1. Y2MgO4 (Cmce): hybrid DFT (HSE06) calculated band gap 5.73 eV